Calculated properties

When a freestanding (111) thin film (t = 1.24 nm) of NiSi₂ (Fm3̄m) (12 atomic planes, both sides ending in Si 0.78 Å above the adjacent Ni plane as cut, ordered H overlayer adsorbed on the upper side at 8 atoms nm⁻², current in the [12̄1] direction at 300 K) is calculated with r2SCAN (remark: not checked against measurements), the ballistic electrical conductance per unit width with a rigid -0.2 eV shift of the Fermi level is 7.79 G₀/nm, the ballistic electrical conductance per unit width with a rigid -0.1 eV shift of the Fermi level is 7.45 G₀/nm, the ballistic electrical conductance per unit width with a rigid +0.1 eV shift of the Fermi level is 8.31 G₀/nm and the ballistic electrical conductance per unit width with a rigid +0.2 eV shift of the Fermi level is 8.50 G₀/nm.
We ran PBEsol on rescaled r2SCAN geometries on a freestanding (110) thin film (t = 0.67 nm) of Rh (Fm3̄m) (thickness: 5 atomic layers, top-side adsorbate: ordered F at 9.8 atoms/nm², temperature: 300 K, transport direction: [001]) (remark: not checked against measurements; functionals differ widely on its moments) and found that its ballistic electrical conductance per unit width with a rigid -0.2 eV shift of the Fermi level is 7.93 G₀/nm, its ballistic electrical conductance per unit width with a rigid -0.1 eV shift of the Fermi level is 7.11 G₀/nm, its ballistic electrical conductance per unit width with a rigid +0.1 eV shift of the Fermi level is 9.05 G₀/nm and its ballistic electrical conductance per unit width with a rigid +0.2 eV shift of the Fermi level is 8.88 G₀/nm.
When a free-standing 1.2 nm thick (110) film of CoAl (Pm-3m) (6 atomic layers, with 8.9 O atoms/nm² adsorbed in an ordered layer on the top face, 300 K, current along [001]) is calculated with PBEsol (remark: not checked against measurements), the ballistic Landauer conductance per width is 10.9 G₀/nm, the ballistic conductance per unit area is 0.704 ×10¹⁵ S/m², the ballistic G/A as a fraction of the bulk value is 1.45, the σ/σ_bulk in the constant relaxation time approximation with τ = τ_bulk is 0.971 and the ballistic conductance relative to the clean film along the same crystal direction is 1.05.
We ran r2SCAN on a free-standing 3.05 nm thick (001) film of TiAl (P4/mmm) (indices of the four-atom cell, 15 atomic layers, both faces Al-terminated, 300 K, current along [100]) (remark: not checked against measurements) and found that its ballistic Landauer conductance per width is 28.5 G₀/nm, its ballistic conductance per unit area is 0.724 ×10¹⁵ S/m², its ballistic G/A as a fraction of the bulk value is 0.849 and its σ/σ_bulk in the constant relaxation time approximation with τ = τ_bulk is 0.780.